{"compound": "tetragonal BaZrN2(001) on cubic CdTe(100)", "method": "r2SCAN+rVV10 with HSE06 band edges", "valence offset (film less substrate) [eV]": 0.277, "conduction offset (film less substrate) [eV]": 0.969}